Relaxed structures from a DFT study of interstitial H in amorphous In-Sn oxide (In:Sn = 9:1)

They can include metastable forms and reference structures, such as a clean host or a free molecule. Learned potentials proposed many of the starting structures, and made any amorphous part.

A periodic cell (HIn54O93Sn6, charge +1), relaxed in r2SCAN:
154
Lattice="12.6085 0 0 0 12.6085 0 0 0 12.6085" pbc="T T T"
In 6.065 1.699 0.078
O 9.277 9.664 0.167
In 1.016 9.807 0.321
O 10.193 6.66 0.443
O 5.769 11.139 0.488
In 12.399 6.234 0.606
In 4.224 9.689 0.696
O 0.186 11.902 0.716
In 5.914 4.917 0.784
In 11.882 2.843 0.949
O 2.642 10.956 0.974
In 2.327 0.456 1.069
In 8.523 11.376 1.073
O 1.965 6.512 1.242
O 9.797 3.942 1.258
In 10.643 8.62 1.439
O 7.404 0.52 1.503
O 4.5 1.025 1.571
O 1.131 2.177 1.761
In 8.472 2.41 1.85
O 6.361 3.116 1.806
In 2.146 4.293 1.948
O 4.82 8.125 1.909
In 7.011 8.193 1.931
O 12.573 4.57 1.99
H 10.394 0.509 2.148
In 9.286 5.793 2.102
O 10.52 1.497 2.199
O 12.294 9.723 2.229
O 7.149 5.92 2.273
Sn 5.78 12.179 2.344
O 4.323 5.291 2.392
O 9.024 7.959 2.622
O 10.073 11.569 2.551
O 11.891 7.108 2.692
O 7.315 10.62 2.721
Sn 3.222 7.082 2.765
In 12.345 11.673 2.86
O 1.834 12.566 3.11
O 4.646 10.8 3.209
In 4.915 2.657 3.325
O 2.293 8.791 3.261
O 1.771 5.808 3.696
O 2.847 3.152 3.789
In 1.111 1.884 3.919
O 8.767 2.777 3.897
In 0.303 8.588 3.89
O 5.914 0.885 3.952
In 12.159 5.358 3.963
In 5.891 5.959 4.044
O 9.944 5.679 4.126
O 6.739 8.076 4.07
In 2.745 10.848 4.052
In 8.813 11.009 4.213
O 12.126 0.429 4.429
In 10.435 1.661 4.474
O 11.952 3.191 4.492
O 4.067 6.836 4.735
In 5.796 9.771 4.709
O 0.755 10.584 4.75
O 5.398 4.073 4.816
In 8.845 7.529 4.767
O 9.751 9.384 4.994
O 9.184 0.133 5.314
In 8.764 4.332 5.27
In 2.71 5.053 5.338
O 7.488 5.982 5.511
O 12.04 7.907 5.643
O 7.003 11.198 5.573
In 6.992 0.852 5.741
O 3.915 9.808 5.659
O 2.943 12.443 5.865
O 0.484 5.136 5.976
In 0.717 12.251 6.132
O 1.135 1.848 6.203
O 7.581 2.887 6.328
In 12.167 3.342 6.697
In 4.142 7.973 6.699
O 5.228 1.728 6.844
O 10.506 1.756 6.941
In 5.728 3.893 6.891
O 3.376 3.965 6.948
O 10.218 4.376 6.885
In 10.645 9.175 6.879
In 3.096 1.806 6.96
O 6.258 8.779 7
O 9.262 7.448 7.083
O 2.495 6.614 7.183
In 0.44 6.979 7.157
O 11.619 11.516 7.158
O 5.139 6.174 7.328
In 3.591 11.099 7.393
Sn 9.785 12.462 7.373
In 7.148 6.928 7.61
O 7.751 0.279 7.681
O 9.238 10.517 7.723
In 7.135 10.623 7.745
In 8.877 2.942 7.984
O 1.697 11.8 8.117
O 7.852 4.903 8.206
O 12.181 8.855 8.286
O 3.337 9.221 8.258
In 9.937 5.891 8.362
O 5.356 11.63 8.428
Sn 3.577 5.476 8.554
In 5.7 1.119 8.837
O 12.601 3.198 8.77
O 12.015 6.229 8.773
O 5.054 4.143 8.993
In 12.599 10.86 8.993
O 3.536 1.568 9.076
O 10.037 0.285 9.34
O 7.244 2.447 9.341
In 11.538 1.77 9.76
O 2.346 4.542 9.821
O 7.116 6.832 9.751
O 9.757 2.881 9.886
O 3.607 7.071 9.942
O 7.469 10.418 9.952
In 2.288 0.164 10.062
In 6.776 4.423 10.124
In 0.208 4.786 10.141
O 0.198 0.117 10.167
O 9.832 8.306 10.225
Sn 3.031 9.169 10.239
O 9.909 5.587 10.374
In 12.013 8.115 10.377
O 1.066 9.635 10.435
O 3.487 11.178 10.486
In 8.479 1.114 10.596
O 11.203 10.557 10.602
Sn 9.26 10.157 10.767
In 5.644 11.176 10.827
O 6.287 0.522 10.88
In 3.374 3.095 11.014
In 5.708 7.437 11.054
O 4.925 9.274 11.142
O 0.687 6.532 11.201
In 8.733 6.954 11.439
O 5.338 3.339 11.675
In 9.646 3.977 11.718
O 2.655 1.274 11.775
O 9.194 12.055 11.774
In 11.437 12.251 11.844
O 11.21 1.685 11.907
O 11.843 4.301 11.944
O 7.654 5.051 11.928
In 2.723 6.295 11.883
O 4.777 6.008 12.116
O 2.697 8.555 12.209
O 8.187 2.318 12.283
O 2.46 4.229 12.51
O 7.183 7.913 12.506
O 12.124 8.428 12.523

A periodic cell (HIn54O93Sn6, charge +1), relaxed in HSE06:
154
Lattice="12.6085 0 0 0 12.6085 0 0 0 12.6085" pbc="T T T"
In 6.073 1.7 0.064
O 9.292 9.694 0.219
In 1.004 9.811 0.326
O 10.2 6.657 0.455
O 5.743 11.129 0.489
In 12.401 6.231 0.609
In 4.209 9.697 0.683
O 0.162 11.873 0.714
In 5.913 4.915 0.775
In 11.889 2.846 0.926
O 2.626 10.956 0.95
In 2.34 0.453 1.071
In 8.578 11.415 1.118
O 9.777 3.947 1.233
O 1.965 6.533 1.26
In 10.645 8.6 1.45
O 7.404 0.529 1.486
O 4.521 1.008 1.549
O 1.109 2.157 1.746
In 8.467 2.419 1.843
O 6.353 3.119 1.788
O 4.803 8.154 1.908
In 6.994 8.155 1.92
In 2.146 4.295 1.968
O 12.573 4.569 1.975
In 9.28 5.784 2.097
H 10.413 0.537 2.153
O 10.517 1.521 2.184
O 7.147 5.913 2.263
O 12.274 9.719 2.25
Sn 5.794 12.175 2.331
O 4.345 5.34 2.401
O 9.009 7.945 2.612
O 10.089 11.602 2.601
O 11.908 7.104 2.715
O 7.332 10.672 2.734
Sn 3.224 7.086 2.776
In 12.359 11.67 2.864
O 1.844 12.557 3.098
O 4.648 10.833 3.23
In 4.931 2.638 3.318
O 2.294 8.776 3.306
O 2.871 3.106 3.709
O 1.787 5.761 3.69
O 5.938 0.884 3.938
In 1.126 1.876 3.901
O 8.794 2.793 3.886
In 12.153 5.343 3.947
In 0.302 8.601 3.902
In 5.872 5.948 4.037
O 6.714 8.082 4.05
O 9.933 5.675 4.113
In 2.756 10.855 4.077
In 8.819 11.01 4.24
O 12.142 0.444 4.412
In 10.445 1.662 4.46
O 11.967 3.191 4.494
In 8.811 7.519 4.742
In 5.801 9.788 4.694
O 0.767 10.606 4.742
O 5.435 4.054 4.794
O 4.057 6.833 4.752
O 9.705 9.355 5.009
O 9.193 0.142 5.311
In 8.755 4.333 5.268
In 2.668 5.127 5.396
O 7.484 5.986 5.491
O 7.006 11.192 5.576
In 6.993 0.848 5.737
O 12.07 7.961 5.673
O 3.943 9.807 5.674
O 2.936 12.429 5.883
O 0.455 5.162 5.973
In 0.719 12.258 6.135
O 1.149 1.852 6.192
O 7.573 2.891 6.324
In 12.162 3.343 6.687
In 4.163 7.98 6.714
O 5.223 1.718 6.839
O 10.496 1.761 6.939
In 5.703 3.869 6.863
O 3.375 3.971 6.925
O 10.208 4.365 6.874
In 10.604 9.138 6.891
In 3.096 1.801 6.959
O 6.282 8.768 7.025
O 9.26 7.417 7.107
O 2.483 6.611 7.202
In 0.425 6.992 7.174
O 11.631 11.563 7.174
O 5.127 6.189 7.339
In 3.595 11.091 7.406
Sn 9.788 12.471 7.364
In 7.149 6.915 7.621
O 7.755 0.279 7.659
O 9.239 10.534 7.672
In 7.146 10.62 7.745
In 8.864 2.931 7.976
O 1.699 11.768 8.12
O 7.872 4.902 8.215
O 12.133 8.856 8.307
O 3.352 9.213 8.266
In 9.942 5.857 8.361
O 5.369 11.62 8.419
Sn 3.586 5.473 8.567
In 5.695 1.104 8.83
O 12.566 3.214 8.762
O 12.016 6.223 8.779
O 3.536 1.528 9.05
O 5.074 4.15 8.954
In 12.589 10.856 8.986
O 10.019 0.303 9.329
O 7.236 2.428 9.333
In 11.524 1.772 9.744
O 2.357 4.507 9.813
O 7.099 6.824 9.754
O 9.742 2.879 9.878
O 3.589 7.055 9.953
O 7.504 10.44 9.97
O 0.202 0.127 10.143
In 2.291 0.15 10.053
In 6.78 4.408 10.099
In 0.221 4.788 10.14
Sn 3.031 9.171 10.236
O 9.838 8.321 10.299
O 9.894 5.585 10.372
In 12.013 8.122 10.393
O 1.066 9.621 10.413
O 3.496 11.172 10.477
In 8.476 1.106 10.597
O 11.194 10.58 10.6
Sn 9.266 10.163 10.831
In 5.659 11.164 10.834
O 6.287 0.51 10.876
In 3.346 3.096 11.066
In 5.712 7.433 11.062
O 4.927 9.265 11.126
O 0.686 6.525 11.214
In 8.729 6.934 11.437
O 5.315 3.326 11.665
In 9.643 3.971 11.701
O 2.629 1.269 11.767
O 9.215 12.066 11.799
In 11.459 12.265 11.826
O 11.231 1.687 11.887
O 11.842 4.297 11.928
O 7.634 5.037 11.903
In 2.724 6.32 11.911
O 4.775 6.026 12.136
O 2.693 8.571 12.196
O 8.185 2.313 12.272
O 2.467 4.256 12.54
O 7.197 7.906 12.501
O 12.132 8.428 12.536

A periodic cell (In54O93Sn6), relaxed in r2SCAN:
153
Lattice="12.6085 0 0 0 12.6085 0 0 0 12.6085" pbc="T T T"
In 6.115 1.725 0.095
O 12.148 8.584 0.059
O 9.202 9.577 0.053
O 10.22 6.717 0.467
O 5.904 11.13 0.473
O 0.196 11.932 0.642
In 12.384 6.363 0.693
In 4.274 9.727 0.689
In 1.092 9.812 0.708
In 5.933 4.915 0.796
In 8.276 11.241 0.928
In 11.847 2.848 0.996
O 2.734 11.05 0.956
In 2.337 0.518 1.09
O 1.965 6.526 1.248
O 9.797 3.918 1.258
O 7.42 0.49 1.531
O 4.532 1.047 1.53
In 10.609 8.825 1.547
O 1.133 2.238 1.772
In 8.629 2.259 1.839
O 6.403 3.117 1.823
O 4.817 8.169 1.936
In 2.105 4.32 1.956
O 12.529 4.651 2.008
In 6.994 8.136 1.951
In 9.302 5.791 2.079
O 10.706 1.364 2.217
O 7.168 5.909 2.296
O 4.353 5.344 2.421
O 12.272 9.993 2.421
O 9.853 11.136 2.378
Sn 5.755 12.227 2.371
In 11.787 12.056 2.504
O 9.013 7.965 2.63
O 11.928 7.269 2.737
Sn 3.203 7.13 2.766
O 7.18 10.59 2.786
O 2.206 8.88 3.038
O 1.964 0.06 3.139
O 4.593 10.835 3.157
In 4.932 2.719 3.329
O 1.784 5.842 3.702
O 2.857 3.199 3.786
In 1.14 1.87 3.931
O 8.826 2.737 3.868
O 5.89 0.922 3.971
In 12.184 5.462 3.991
In 0.283 8.769 3.996
In 2.721 10.915 4.029
O 9.971 5.686 4.102
In 5.873 5.974 4.061
O 6.726 8.056 4.096
In 8.756 10.969 4.184
O 12.167 0.321 4.397
In 10.507 1.641 4.455
O 11.994 3.197 4.503
In 5.792 9.804 4.611
O 4.043 6.899 4.733
In 8.836 7.508 4.769
O 5.337 4.117 4.873
O 9.689 9.374 5.042
In 8.802 4.309 5.226
O 1.06 10.399 5.163
O 9.222 0.086 5.26
In 2.743 5.063 5.33
O 7.508 5.948 5.491
O 11.984 7.86 5.635
O 3.974 9.829 5.634
O 6.973 11.213 5.579
In 6.997 0.862 5.744
O 3.026 12.529 5.898
O 0.501 5.167 5.982
In 0.756 12.249 6.122
O 1.137 1.847 6.209
O 7.609 2.882 6.278
In 12.186 3.363 6.694
In 4.172 8.014 6.705
O 5.262 1.791 6.881
O 10.51 1.758 6.893
In 5.793 3.942 6.938
O 10.206 4.383 6.892
In 10.614 9.152 6.901
In 3.114 1.837 6.971
O 3.345 3.997 6.981
O 6.292 8.768 7.031
O 9.248 7.423 7.105
O 11.631 11.521 7.135
O 2.502 6.67 7.203
In 0.443 7.018 7.177
O 5.134 6.188 7.332
Sn 9.814 12.461 7.345
In 3.611 11.116 7.36
In 7.151 6.927 7.631
O 7.798 0.298 7.659
In 7.134 10.627 7.72
O 9.249 10.521 7.78
In 8.873 2.932 7.96
O 1.738 11.83 8.118
O 7.746 4.865 8.157
O 12.158 8.833 8.27
O 3.441 9.261 8.288
In 9.968 5.898 8.372
O 5.376 11.669 8.431
Sn 3.557 5.5 8.557
O 0.004 3.225 8.771
O 12.031 6.201 8.77
In 5.678 1.156 8.867
In 0.031 10.849 8.927
O 5.022 4.176 9.041
O 3.532 1.605 9.104
O 10.07 0.295 9.317
O 7.246 2.456 9.345
In 11.559 1.796 9.765
O 7.118 6.811 9.775
O 9.753 2.879 9.857
O 2.327 4.611 9.867
O 7.444 10.363 9.912
O 3.597 7.1 9.97
O 0.199 0.11 10.123
In 2.288 0.177 10.075
In 6.778 4.439 10.136
In 0.188 4.817 10.181
O 9.865 8.265 10.202
Sn 3.036 9.199 10.263
O 1.09 9.605 10.308
O 9.835 5.561 10.363
In 12.039 8.227 10.474
O 11.215 10.521 10.536
O 3.503 11.205 10.51
In 8.499 1.099 10.569
Sn 9.262 10.133 10.673
In 5.651 11.182 10.767
O 6.303 0.524 10.888
In 3.382 3.126 11.022
In 5.688 7.426 11.053
O 4.938 9.285 11.173
O 0.618 6.586 11.276
In 8.751 6.971 11.479
O 5.354 3.343 11.683
In 9.648 3.95 11.711
O 9.168 12.001 11.715
O 2.623 1.315 11.777
In 11.43 12.227 11.76
O 11.2 1.663 11.891
O 11.82 4.266 11.943
In 2.704 6.319 11.89
O 7.666 5.032 11.954
O 4.763 6.008 12.142
O 8.23 2.269 12.287
O 2.681 8.614 12.251
O 2.474 4.254 12.529
O 7.143 7.843 12.533

A periodic cell (HIn54O93Sn6, charge -1), relaxed in r2SCAN:
154
Lattice="12.6085 0 0 0 12.6085 0 0 0 12.6085" pbc="T T T"
In 6.152 1.63 0.053
O 12.163 8.595 0.121
O 10.207 6.632 0.454
O 5.928 11.006 0.452
O 2.769 11.104 0.643
In 8.204 11.055 0.741
O 0.152 11.818 0.708
In 5.893 4.69 0.809
In 12.386 6.45 0.806
In 4.244 9.684 0.771
In 1.103 9.827 0.847
In 2.453 0.505 1.032
In 11.841 2.734 0.968
O 9.806 3.84 1.236
O 7.494 0.321 1.443
O 4.594 0.916 1.474
O 2.093 6.405 1.521
In 10.543 8.83 1.527
In 2.19 4.192 1.737
O 1.231 2.112 1.842
In 8.641 2.147 1.841
O 6.607 2.919 1.775
O 12.516 4.588 1.795
In 6.956 8.044 2.016
O 4.748 8.104 2.044
In 9.284 5.709 2.081
O 4.259 4.299 2.197
O 10.705 1.314 2.284
O 7.096 5.821 2.304
O 9.771 11.039 2.255
Sn 5.836 12.146 2.351
In 11.682 12.006 2.505
O 9.016 7.886 2.648
O 12.139 9.933 2.551
O 2.173 9.223 2.733
O 11.9 7.178 2.758
O 7.153 10.44 2.766
H 2.112 12.346 2.933
Sn 3.028 7.424 2.968
O 4.588 10.81 3.137
In 5.021 2.641 3.303
O 1.647 4.329 3.809
O 6.083 0.827 3.912
O 8.85 2.653 3.883
In 12.271 5.349 3.931
In 1.143 2.213 4.035
O 9.999 5.603 4.084
O 6.738 7.987 4.145
In 0.238 8.716 4.095
In 8.722 10.943 4.107
In 2.731 10.981 4.082
In 6.02 5.908 4.168
O 12.397 0.393 4.266
O 3.241 2.104 4.303
O 1.571 7.065 4.374
In 10.541 1.578 4.5
O 11.848 3.232 4.606
O 4.105 6.668 4.557
In 5.815 9.762 4.61
O 5.694 3.994 4.825
In 8.99 7.45 4.816
In 8.853 4.227 5.239
O 9.497 9.41 5.175
O 1.05 10.39 5.168
O 9.331 12.573 5.258
In 2.5 5.342 5.416
O 7.647 5.942 5.561
O 3.962 9.718 5.589
O 6.984 11.185 5.572
In 7.079 0.835 5.737
O 11.729 7.911 5.695
O 3.003 12.368 5.837
O 0.37 5.23 6.102
In 0.746 12.275 6.12
O 1.111 1.847 6.264
O 7.722 2.79 6.328
In 3.256 1.899 6.409
O 5.325 1.755 6.848
O 10.51 1.757 6.836
In 12.144 3.354 6.789
O 3.453 4.09 6.825
In 4.217 8.031 6.78
In 5.837 3.906 6.931
O 10.174 4.436 7.02
O 6.314 8.753 7.039
In 10.572 9.219 6.961
O 11.607 11.471 7.098
O 2.479 6.739 7.214
In 0.383 7.116 7.157
O 9.242 7.448 7.21
O 5.139 6.224 7.333
In 3.581 11.088 7.397
Sn 9.872 12.487 7.41
O 7.863 0.186 7.658
In 7.179 6.905 7.676
In 7.141 10.614 7.709
In 8.888 2.988 8.029
O 7.54 4.79 8.135
O 9.297 10.491 8.111
O 1.71 11.828 8.1
O 12.187 8.866 8.25
O 3.461 9.238 8.325
O 5.374 11.666 8.361
Sn 3.554 5.491 8.502
In 10.087 6.015 8.461
O 12.51 3.219 8.829
In 5.588 1.142 8.872
O 12.124 6.319 8.916
In 0.061 10.845 8.936
O 3.545 1.63 9.119
O 4.95 4.167 9.104
O 10.191 0.319 9.345
O 7.2 2.392 9.337
O 2.276 4.54 9.653
O 7.096 6.791 9.826
O 9.692 2.801 9.91
O 7.316 10.161 9.875
In 2.302 0.206 10.048
O 3.579 7.046 10.025
In 11.601 1.89 10.086
In 6.741 4.384 10.15
O 9.892 8.148 10.112
O 0.217 0.078 10.202
In 0.279 4.794 10.22
Sn 3.031 9.155 10.307
O 1.1 9.532 10.3
O 9.727 5.496 10.371
Sn 9.246 10.062 10.396
O 3.507 11.175 10.375
In 8.495 1.02 10.518
In 12.063 8.179 10.494
O 11.234 10.396 10.479
In 5.62 11.1 10.748
In 3.401 3.133 10.847
O 6.285 0.434 10.861
In 5.668 7.357 11.137
O 4.879 9.222 11.247
O 0.58 6.513 11.437
In 8.733 6.985 11.506
O 9.085 11.837 11.531
O 11.777 3.76 11.633
O 5.332 3.282 11.693
In 9.553 3.904 11.723
O 2.598 1.372 11.755
In 11.419 12.017 11.751
O 7.608 4.998 11.976
In 2.71 6.366 12.01
O 11.07 1.372 12.095
O 8.237 2.176 12.243
O 2.296 4.292 12.267
O 4.743 6.03 12.345
O 2.633 8.545 12.325
O 9.252 9.457 12.486
O 7.126 7.84 12.595

A periodic cell (HIn54O93Sn6, charge -1), relaxed in HSE06:
154
Lattice="12.6085 0 0 0 12.6085 0 0 0 12.6085" pbc="T T T"
In 6.184 1.638 0.053
O 12.171 8.533 0.096
O 9.251 9.532 0.115
O 10.124 6.615 0.431
O 5.908 11.018 0.488
In 12.249 6.212 0.63
In 4.223 9.723 0.74
O 2.709 11.097 0.705
O 0.106 11.797 0.724
In 5.87 4.662 0.78
In 1.061 9.793 0.849
In 8.313 11.166 0.947
In 2.471 0.514 1.04
In 11.87 2.775 0.955
O 9.773 3.859 1.227
O 7.454 0.381 1.457
O 4.601 0.919 1.466
O 2.146 6.372 1.505
In 10.604 8.638 1.541
In 2.207 4.194 1.748
O 1.261 2.116 1.842
In 8.657 2.17 1.84
O 6.627 2.929 1.76
O 12.546 4.551 1.868
In 6.918 8.026 1.96
O 4.73 8.16 2.018
In 9.222 5.682 2.074
O 10.754 1.363 2.209
O 4.264 4.236 2.159
O 7.041 5.824 2.284
Sn 5.821 12.157 2.359
O 12.069 9.891 2.535
O 9.753 11.281 2.477
In 11.702 12 2.534
O 11.886 7.119 2.645
O 8.958 7.848 2.607
O 2.138 9.213 2.736
O 7.16 10.512 2.808
Sn 3.011 7.427 2.928
H 2.082 12.358 2.946
O 4.577 10.844 3.175
In 5.032 2.631 3.287
O 1.667 4.316 3.829
O 6.078 0.833 3.923
O 8.887 2.665 3.872
In 12.291 5.37 3.907
In 1.144 2.221 4.017
O 9.969 5.611 4.066
In 5.983 5.9 4.146
O 6.697 8.002 4.108
In 0.243 8.715 4.072
In 2.717 10.998 4.07
In 8.708 10.946 4.23
O 12.394 0.408 4.263
O 3.243 2.075 4.257
O 1.537 7.043 4.315
In 10.556 1.578 4.455
O 4.072 6.635 4.473
O 11.852 3.222 4.615
In 5.798 9.781 4.585
In 8.89 7.439 4.737
O 5.669 3.993 4.815
O 9.534 9.325 5.101
O 1.038 10.422 5.123
In 8.845 4.232 5.23
O 9.342 0.016 5.292
In 2.493 5.375 5.409
O 7.617 5.94 5.521
O 3.99 9.705 5.626
O 6.967 11.174 5.594
O 11.813 7.944 5.718
In 7.051 0.838 5.754
O 3.011 12.366 5.837
O 0.359 5.242 6.092
In 0.77 12.282 6.132
O 1.131 1.85 6.253
In 3.269 1.911 6.333
O 7.712 2.787 6.295
In 12.154 3.362 6.763
O 3.44 4.1 6.802
O 10.537 1.744 6.948
O 5.301 1.757 6.868
In 5.822 3.902 6.913
In 4.249 8.067 6.867
In 10.533 9.132 6.94
O 10.16 4.385 6.983
O 6.34 8.746 7.139
O 11.67 11.55 7.141
O 2.479 6.748 7.222
In 0.388 7.104 7.189
O 9.238 7.392 7.241
O 5.119 6.239 7.316
In 3.615 11.104 7.391
Sn 9.854 12.457 7.368
O 7.843 0.238 7.654
In 7.177 6.877 7.682
In 7.167 10.621 7.743
O 9.271 10.524 7.806
In 8.861 2.945 8.009
O 7.51 4.765 8.074
O 1.756 11.794 8.117
O 12.113 8.838 8.295
In 10.116 5.932 8.404
O 3.468 9.275 8.354
O 5.395 11.652 8.398
Sn 3.551 5.476 8.495
O 12.509 3.239 8.825
In 5.611 1.136 8.886
O 12.108 6.263 8.906
In 0.055 10.818 8.918
O 4.965 4.177 9.068
O 3.599 1.608 9.22
O 10.114 0.215 9.345
O 7.214 2.394 9.354
O 2.288 4.509 9.646
In 11.572 1.735 9.782
O 7.031 6.742 9.817
O 9.737 2.752 9.874
O 3.583 7.044 10.019
O 7.484 10.311 9.95
O 0.232 0.044 10.124
In 2.33 0.171 10.058
In 6.751 4.388 10.107
In 0.3 4.769 10.24
O 9.547 5.412 10.249
O 9.883 8.181 10.296
Sn 3.046 9.173 10.318
O 1.117 9.532 10.262
In 8.498 0.987 10.524
In 12.076 8.206 10.515
O 11.236 10.443 10.538
O 3.545 11.176 10.466
Sn 9.29 10.055 10.73
In 5.675 11.098 10.8
O 6.345 0.426 10.877
In 3.378 3.103 10.881
In 5.631 7.336 11.136
O 4.917 9.22 11.218
O 0.631 6.544 11.377
In 8.667 6.874 11.457
O 5.313 3.252 11.69
In 9.582 3.866 11.689
O 9.219 11.919 11.721
O 2.536 1.351 11.763
In 11.471 12.144 11.753
O 11.326 1.579 11.904
O 11.722 4.24 11.873
O 7.583 4.942 11.958
In 2.701 6.375 12.017
O 8.299 2.152 12.237
O 2.264 4.291 12.263
O 2.652 8.568 12.307
O 4.726 6.024 12.355
O 7.136 7.832 12.542

A periodic cell (In54O93Sn6), relaxed in r2SCAN:
153
Lattice="12.6085 0 0 0 12.6085 0 0 0 12.6085" pbc="T T T"
In 6.205 1.637 0.056
O 12.132 8.553 0.086
O 10.118 6.631 0.406
O 5.843 11.057 0.478
O 0.096 11.793 0.636
In 12.245 6.251 0.668
In 2.539 0.638 0.81
In 5.894 4.695 0.822
In 4.17 9.779 0.839
In 8.225 11.086 0.766
In 1.028 9.825 0.873
In 11.844 2.778 0.97
O 2.667 11.236 1.189
O 9.791 3.855 1.269
O 7.479 0.333 1.427
O 4.594 0.955 1.464
O 2.117 6.389 1.526
In 10.538 8.753 1.475
In 2.211 4.2 1.748
O 1.327 2.062 1.821
O 6.63 2.925 1.791
In 8.645 2.16 1.862
O 12.572 4.534 1.875
In 6.931 8.075 1.998
In 9.239 5.717 2.077
O 4.724 8.15 2.052
O 10.734 1.325 2.221
O 4.264 4.286 2.199
O 7.068 5.849 2.294
O 9.757 11.091 2.277
Sn 5.822 12.159 2.356
O 12.108 9.909 2.51
In 11.668 11.998 2.452
O 8.997 7.887 2.628
O 11.873 7.121 2.652
O 2.145 9.155 2.783
O 7.142 10.451 2.751
Sn 3.036 7.373 2.975
O 4.596 10.841 3.222
In 5.022 2.63 3.304
O 1.701 4.302 3.837
O 6.116 0.832 3.891
O 8.879 2.606 3.904
In 12.307 5.359 3.926
In 0.19 8.645 4.032
In 1.197 2.222 4.052
O 10.005 5.603 4.073
O 6.747 7.99 4.136
In 8.723 10.946 4.105
O 12.479 0.387 4.178
In 6.026 5.922 4.16
In 2.774 10.75 4.16
O 3.276 2.05 4.353
O 1.531 6.995 4.352
In 10.596 1.567 4.475
O 11.877 3.223 4.607
O 4.103 6.651 4.568
In 5.859 9.751 4.655
O 5.736 3.995 4.778
In 8.991 7.444 4.798
O 9.523 9.401 5.13
O 0.98 10.38 5.072
In 8.883 4.225 5.226
O 9.37 12.581 5.254
In 2.524 5.33 5.445
O 7.652 5.939 5.552
O 3.986 9.665 5.621
O 7.017 11.195 5.58
In 7.14 0.863 5.699
O 11.726 7.871 5.674
O 2.976 12.292 5.737
O 0.395 5.212 6.124
In 0.746 12.257 6.074
O 1.113 1.821 6.276
O 7.789 2.793 6.325
In 3.27 1.854 6.491
O 5.404 1.756 6.774
In 12.153 3.356 6.784
O 3.526 4.093 6.848
O 10.563 1.744 6.884
In 5.843 3.895 6.858
In 4.229 8.037 6.87
In 10.573 9.221 6.921
O 10.18 4.457 7.03
O 6.328 8.762 7.028
O 11.611 11.461 7.063
O 2.478 6.752 7.235
In 0.377 7.097 7.165
O 9.229 7.463 7.199
O 5.127 6.234 7.388
In 3.619 11.114 7.357
Sn 9.865 12.473 7.38
O 7.856 0.198 7.661
In 7.181 6.897 7.665
In 7.161 10.613 7.729
O 1.717 11.754 8.03
In 8.884 3.06 8.059
O 7.413 4.77 8.08
O 9.299 10.487 8.071
O 12.164 8.839 8.226
O 3.511 9.304 8.37
O 5.378 11.635 8.4
Sn 3.546 5.502 8.529
In 10.126 6.072 8.45
O 3.55 1.476 8.726
In 5.657 1.13 8.796
O 12.524 3.258 8.841
In 0.054 10.81 8.897
O 12.126 6.314 8.96
O 10.175 0.247 9.335
O 4.866 4.19 9.294
O 7.212 2.429 9.356
O 2.24 4.521 9.614
In 11.605 1.772 9.831
O 7.011 6.796 9.819
In 2.321 0.246 9.87
O 9.75 2.764 9.91
O 7.346 10.211 9.909
O 0.246 0.046 10.102
In 6.764 4.447 10.147
O 3.525 7.099 10.069
O 9.887 8.121 10.134
O 9.41 5.398 10.207
In 0.294 4.785 10.276
Sn 3.021 9.213 10.331
O 1.094 9.529 10.264
Sn 9.263 10.057 10.436
In 8.491 1.024 10.498
In 12.068 8.192 10.506
O 11.236 10.406 10.47
O 3.446 11.245 10.563
O 6.3 0.451 10.836
In 5.605 11.124 10.759
In 3.473 3.306 10.884
In 5.609 7.381 11.157
O 4.854 9.259 11.275
O 0.64 6.566 11.416
O 2.704 1.451 11.535
In 8.655 6.957 11.462
O 9.153 11.889 11.574
In 9.552 3.913 11.721
In 11.404 12.104 11.692
O 5.366 3.286 11.764
O 11.333 1.55 11.936
O 11.691 4.249 11.883
O 7.591 4.999 12.019
In 2.684 6.442 12.063
O 8.307 2.161 12.248
O 2.235 4.326 12.263
O 4.702 6.018 12.346
O 2.596 8.708 12.398
O 9.218 9.481 12.494
O 7.093 7.857 12.577
